Simulation summary

Compound	Space group	Method	Electronic density of states near the Fermi level (within about 0.4 eV) [states/eV per atom]
hexagonal Sc2ZnAl3	P6_3/mmc, no. 194	r²SCAN	0.637